Within PBE0-D3(BJ) on r2SCAN+rVV10 geometries, the reaction Si-OH + H2S → Si-SH + H2O of one molecule with one Si-OH bond in SiO2 (amorphous, Si:OH = 6:1, model formula Si36O75H6) (at a representative 1.62 Å Si–O bond, with the attacked Si coordinated by 4 O, and the leaving O by 1 H and 1 Si at 114° to that bond) (remark: the glass is a bond-switching model) is found to have a calculated supercell bandgap at the Γ point prior to insertion of the molecule of 8.18 eV, a calculated zone-centre energy gap of the cell before the neighbouring molecule reacts of 6.54 eV and a calculated cell bandgap at the Γ point after the reaction of 6.53 eV.
An O vacancy with added 2 H (charge 0; 1.3 Å into the amorphous SiO2 from the interface at the Si face (0001) of 4H-SiC; nearest its centre are Si at 1.4 Å, H at 1.6 Å and O at 1.7 Å) in a stack of nitrogen-containing SiO2 on the ±(0001) surfaces of 4H-SiC was studied in PBEsol on HSE06 geometries (remark: atoms' shifts narrowly missed their lab check; one small model of the interface), where its initial-state Si 2p XPS shift produced by the defect at a single atomic site 1.4 Å from its center equals -0.49 eV, its initial-state O 1s XPS shift produced by the defect at a single atomic site 1.7 Å from its center equals -0.02 eV, its initial-state O 1s XPS shift produced by the defect at a single atomic site 1.8 Å from its center equals -0.20 eV, its initial-state N 1s XPS shift produced by the defect at a single atomic site 2.0 Å from its center equals -0.04 eV, its initial-state Si 2p XPS shift produced by the defect at a single atomic site 2.5 Å from its center equals -0.47 eV and its initial-state Si 2p XPS shift produced by the defect at a single atomic site 2.8 Å from its center equals -0.02 eV.